Calculated properties

When FeCo2PtN in P4/mmm (at 6 GPa) is calculated with HSE06 hybrid DFT, the density of states within about 0.2 eV of the Fermi level is 0.221 states/eV per atom, the spin polarisation near the Fermi level is -58.27 % and the largest spin moment on one atom is 3.240 μB.

We ran DFT (PBEsol) on TiNb2Ru4Al in R-3m and found that its density of states within about 0.2 eV of the Fermi level is 0.398 states/eV per atom, its shear modulus (Hill average) is 114.0 GPa, its Young's modulus (Hill average) is 296.5 GPa, its elastic constant C11 is 397.5 GPa, its elastic constant C12 is 169.2 GPa and its elastic constant C13 is 176.7 GPa.

We ran r2SCAN meta-GGA on Cu₂Rh₅Mn in I4/mmm (+1.6% biaxial (100) strain at constant perpendicular cell length) and found that its density of states within about 0.2 eV of the Fermi level is 1.133 states/eV per atom, its spin polarisation near the Fermi level is 39.62 %, its largest spin moment on one atom is 3.816 μB, its energy relative to the unstrained cell is 9.168 meV/atom and its mean in-plane stress, positive in tension is 6.673 GPa.

When MoTi₂Ge₆ in C222 (using the V₂MoGe₆ cell parameters) is calculated with DFT (PBEsol), the density of states within about 0.2 eV of the Fermi level is 0.310 states/eV per atom, the shear modulus (Hill average) is 129.7 GPa, the Young's modulus (Hill average) is 314.2 GPa, the Poisson's ratio (Hill average) is 0.212, the longitudinal speed of sound in a polycrystal is 6.650 km/s and the transverse speed of sound in a polycrystal is 4.022 km/s.